Nb2WMo2S10 [#8], 2D sheet, layer number N = 1 by rVV10 → formation energy -0.94 eV atom⁻¹
Zr2Zn3Al3 [#47], Ti_{Zr}, substitution level 1/8 by r²SCAN+SOC (remark: doubtful: it includes the strain energy of another functional's geometry) → ΔE_sub 0.48 eV
W3Ni2Al3 [#189] by r2SCAN meta-GGA → calculated electronic band gap 0.00 eV
BaIrPdIn2 [#129] by DFT-LDA (remark: doubtful: it includes the strain energy of another functional's geometry) → formation energy -0.40 eV atom⁻¹
BaIr2In5 [Immm] by r2SCAN meta-GGA → average volume per atom 24.4 Å3/atom
WSTe [#6], 2D sheet, layer number N = 1 by HSE06+D3 → ionization energy 5.28 eV
L21 TiCu2Al, Ge_{Al}, substitution level 1/8 by mBEEF → density of states within about 0.4 eV of the Fermi energy 0.427 states/eV per atom
InAl4N2P3 [R3m] by DFT (PBEsol) → bulk modulus K 103 GPa
LaAuAs [#156], (11-20) surface, thickness t = 8.8 Å by HISS → calculated electronic band gap 0.00 eV
Hf2ZrTiAsS7 [P1], far pair by HSE06+D3(BJ) (remark: doubtful: it includes the strain energy of another functional's geometry) → energy of the pair relative to the two isolated defects -0.400 eV
BeZnSe2 [#26] by r²SCAN+D3(BJ) → calculated electronic band gap 3.03 eV
CaMgTi2O6 [R3], Ag substituting for Mg, 1 in 4 by DFT (PBEsol) → net spin magnetisation per cell 1 μB, maximum spin magnetic moment on a single atom 0.400 μB